Within r²SCAN, cubic silver cobalt selenide (AgCo2Se4) in Fd-3m is found to have an ε″ (interband, 0.5 eV) of 18, an ε″ (interband, 0.75 eV) of 28, an ε″ (interband, 1 eV) of 10, an ε″ (interband, 1.25 eV) of 13, an ε″ (interband, 1.5 eV) of 17 and an ε″ (interband, 2 eV) of 16.
orthorhombic yttrium manganese indium telluride (YMnInTe3) in Pnma was studied in r2SCAN+rVV10, where its magnetic moment equals 0.00 μ_B/atom.
Within r²SCAN, tetragonal intermetallic Pd9AuSn2 in P4/mmm is found to have a Pd 4d PDOS at E_F (states/eV/Pd atom) of 0.70, an Au 5d PDOS at E_F (states/eV/Au atom) of 0.31, a Sn 5s PDOS at E_F (states/eV/Sn atom) of 0.15 and a Sn 5p PDOS at E_F (states/eV/Sn atom) of 0.31.
Within r²SCAN, tetragonal intermetallic TiPd6Tl in P4/mmm is found to have an ε″ (interband, 3 eV) of 17 and an ε″ (interband, 5 eV) of 6.0.
Within r²SCAN, hexagonal lanthanum nickel silicide (LaNi2Si) in P6_3/mmc is found to have a real part of the dielectric function at 633 nm of -4.0 and an imaginary part of the dielectric constant at a wavelength of 633 nm of 16.
Within r²SCAN, CaPdGe in Pnma is found to have a dip position in the reflection spectrum of 520 nm and a reflectance at the local minimum of the reflection spectrum of 31 %.
Within r2SCAN+rVV10, triclinic C6H8Br2HgN2 in P-1 is found to have an average QTAIM charge of N of -1.29 e, an average QTAIM charge of H of 0.06 e, an average QTAIM charge of Hg of 0.77 e, an average QTAIM charge of C of 0.36 e and an average QTAIM charge of Br of -0.42 e.
trigonal Nb10Ge6S in P-31m was studied in r²SCAN, where its average QTAIM charge of Nb equals 0.88 e, its average QTAIM charge of Ge equals -1.21 e and its average QTAIM charge of S equals -1.47 e.
Within r²SCAN, orthorhombic intermetallic Rh4Pd in Immm is found to have a ρλ product along the least favorable axis of 5.63 ×10⁻¹⁶ Ω m².
tetragonal intermetallic LaCo2Al9 in I4_1/amd was studied in r²SCAN, where its Bader volume averaged over La sites equals 22.3 Å^3, its Bader volume averaged over Co sites equals 26.3 Å^3 and its Bader volume averaged over Al sites equals 12.9 Å^3.
monoclinic strontium nickel protactinium oxide (Sr2NiPaO6) in C2/m was studied in r2SCAN+U, where its main component V_zz of the EFG tensor at Sr equals -2.96 ×10²¹ V/m², its (V_xx − V_yy)/V_zz at the Sr site equals 0.82, its abs(C_Q) for Sr equals 21.9 MHz, its highest nuclear quadrupole resonance frequency of strontium equals 3.44 MHz, its main component V_zz of the EFG tensor at Ni equals -2.73 ×10²¹ V/m² and its (V_xx − V_yy)/V_zz at the Ni site equals 0.03.
monoclinic potassium sodium hydride (K5NaH6) in C2/m was studied in r2SCAN with spin–orbit coupling, where its spin splitting ΔE_VB equals 0.00 meV, its k-linear spin-splitting coefficient of the valence band equals 0.00 eV Å, its spin splitting of the conduction band equals 0.00 meV and its spin-splitting coefficient α_CB equals 0.00 eV Å.